Computed values

GGA-PBE run on vacancy-ordered double perovskite cesium tin(IV) chloride, Sr_Cs, 1 in 8 finished: average bond length at the dopant site (12 nearest neighbors) = 3.550 Å, change in average atomic volume = -1.075 %